Computed values

CaIn4Pd (space group Cmcm)
functional: r2SCAN
states at the Fermi level per eV per atom of its element (Ca 3d): 0.28
states at the Fermi level per eV per atom of its element (Pd 4d): 0.15
states at the Fermi level per eV per atom of its element (In 5s): 0.063
states at the Fermi level per eV per atom of its element (In 5p): 0.28

La2WO6 (space group P2/c)
functional: r2SCAN
elastic constant (C11): 188 GPa
elastic constant (C12): 95.7 GPa
elastic constant (C13): 90.3 GPa
elastic constant (C22): 245 GPa
elastic constant (C23): 104 GPa
elastic constant (C33): 195 GPa

MgNi4Si6 (space group I-42m)
functional: r2SCAN
states at the Fermi level per eV per atom of its element (Ni 3d): 0.25
states at the Fermi level per eV per atom of its element (Si 3p): 0.30

SrCa2Cu2Si2 (space group R-3m)
functional: r2SCAN
bulk modulus: 34 GPa

Mn2S4Sn (space group Fd-3m)
functional: r2SCAN
magnetic moment: 0.0 μB per atom

AlIn4Y5 (space group P4/mmm)
functional: r2SCAN
unscreened plasma energy of free electrons: 3.47 eV
least unscreened plasma energy over polarisations: 2.90 eV
lowest plasmon: 12.63 eV
plasmonic quality −ε1/ε2 at 633 nm: 0.14
sunlight absorbed by an opaque piece: 40 %
daylight through a 10 nm film: 18 %

C5H11GdO8 (space group P2_1/m)
functional: HSE06
calculated least direct gap: 6.89 eV

AlCa2Ga2Pd5 (space group P4/mbm)
functional: r2SCAN
states at the Fermi level per eV per atom of its element (Ca 3d): 0.20
states at the Fermi level per eV per atom of its element (Pd 4d): 0.17
states at the Fermi level per eV per atom of its element (Ga 4s): 0.091
states at the Fermi level per eV per atom of its element (Ga 4p): 0.42
states at the Fermi level per eV per atom of its element (Al 3p): 0.29

CaScTe2 (space group R-3m)
functional: r2SCAN+rVV10
mean interband ε2 from 800 to 2500 nm: 3.1

HfLa3 (space group I4/mmm)
functional: r2SCAN
reflectance (450 nm): 70 %
reflectance (550 nm): 72 %
reflectance (633 nm): 70 %
reflectance (650 nm): 71 %

F6NpTl2 (space group P4_2/mnm)
functional: r2SCAN+U
mean Bader basin volume (Tl): 32.8 Å³
mean Bader basin volume (Np): 17.1 Å³
mean Bader basin volume (F): 18.5 Å³

CuO6PtSr2 (space group I4/m)
functional: r2SCAN+U
formation energy: -1.7 eV per atom

Cr4Si7Zr4 (space group I4/mmm)
functional: r2SCAN
elastic constant (C11): 283 GPa
elastic constant (C12): 75.1 GPa
elastic constant (C13): 60.9 GPa
elastic constant (C33): 261 GPa
elastic constant (C44): 106 GPa
elastic constant (C66): 101 GPa

C3Nb4Si (space group P6_3/mmc)
functional: r2SCAN
field gradient Vzz (Si): -5.76 ×10²¹ V/m²
field gradient's asymmetry (Si): 0.00

C2ScTa2 (space group C2/c)
functional: r2SCAN
mean Bader charge (Sc): 1.60 e
mean Bader charge (Ta): 1.28 e
mean Bader charge (C): -2.08 e

ScMgHfZr3 (space group P21/m)
functional: r2SCAN
nearest neighbours (Mg–Mg): 3.02 Å
nearest neighbours (Hf–Zr): 3.07 Å
nearest neighbours (Sc–Mg): 3.17 Å